Calculated properties

When V6Mo in C2/m, No. 12 is calculated with r2SCAN, the elastic constant (C44) is 35.2 GPa, the elastic constant (C55) is 58.8 GPa, the elastic constant (C66) is 73.8 GPa, the elastic constant (C15) is -6.2 GPa, the elastic constant (C25) is -11.8 GPa and the elastic constant (C35) is 24.5 GPa.

We ran r²SCAN+rVV10 on CBrF3 in P21/c, No. 14 and found that its elastic constant (C11) is 17.7 GPa, its elastic constant (C12) is 6.7 GPa, its elastic constant (C13) is 2.9 GPa, its elastic constant (C22) is 16.0 GPa, its elastic constant (C23) is 5.1 GPa and its elastic constant (C33) is 16.0 GPa.

We ran r2SCAN on IrAsP in P21, No. 4 and found that its elastic constant (C44) is 113 GPa, its elastic constant (C55) is 106 GPa, its elastic constant (C66) is 131 GPa, its elastic constant (C15) is 16.6 GPa, its elastic constant (C25) is -21.2 GPa and its elastic constant (C35) is -31.5 GPa.

When CuP10 in P-1, No. 2 is calculated with r²SCAN+rVV10, the elastic constant (C45) is -2.5 GPa, the elastic constant (C46) is 1.2 GPa and the elastic constant (C56) is 0.9 GPa.

When Sr2Co2O5 in Cm, No. 8 is calculated with r²SCAN+U, the elastic constant (C11) is 104 GPa, the elastic constant (C12) is 56.5 GPa, the elastic constant (C13) is 49.5 GPa, the elastic constant (C22) is 154 GPa, the elastic constant (C23) is 63.1 GPa and the elastic constant (C33) is 124 GPa.

We ran r2SCAN on PdNb2O6 in C2/c, No. 15 and found that its elastic constant (C46) is -7.7 GPa.

When Hf2Pt3Zn in P4mm is calculated with r2SCAN, the elastic constant (C11) is 235 GPa, the elastic constant (C12) is 171 GPa, the elastic constant (C13) is 128 GPa, the elastic constant (C33) is 335 GPa, the elastic constant (C44) is 63.0 GPa and the elastic constant (C66) is 123 GPa.

When Sc2GeSe in Pmmn, No. 59 is calculated with r2SCAN, the elastic constant (C44) is 42.5 GPa, the elastic constant (C55) is 69.9 GPa and the elastic constant (C66) is 41.1 GPa.

When RuPtAl2 in Fm-3m, No. 225 is calculated with r2SCAN, the elastic constant (C11) is 355 GPa, the elastic constant (C12) is 156 GPa and the elastic constant (C44) is 126 GPa.

We ran r2SCAN on Ca2Pt2InGe3 in Cm, No. 8 and found that its elastic constant (C11) is 82.7 GPa, its elastic constant (C12) is 57.8 GPa, its elastic constant (C13) is 26.7 GPa, its elastic constant (C22) is 159 GPa, its elastic constant (C23) is 93.6 GPa and its elastic constant (C33) is 111 GPa.

When LaRh2Ga in Pmmn, No. 59 is calculated with r2SCAN, the elastic constant (C11) is 183 GPa, the elastic constant (C12) is 57.5 GPa, the elastic constant (C13) is 84.9 GPa, the elastic constant (C22) is 151 GPa, the elastic constant (C23) is 80.2 GPa and the elastic constant (C33) is 114 GPa.

We ran r²SCAN+U on MgGe2VO6 in P21/c and found that its elastic constant (C46) is 7.4 GPa.